Compound  Space group  System  Method  Computed E_g [eV]
InPS3Se  P1  [001] axis strained uniaxially by +3%  revTPSS  2.32